Computed values

1. Zr at the Σ13 (510)[001] symmetric tilt grain boundary in bcc Mo, one solute atom per 0.76 nm²: r²SCAN (remark: this method missed its lab check) segregation energy from a substitutional site in bulk Mo (negative if bound) (most stable site) -1.27 eV